Computed values

With r²SCAN+rVV10 with HSE06 band edges, we obtain for the rock salt-type KBr (001)/CuZn (110) interface an electron injection barrier of 2.88 eV.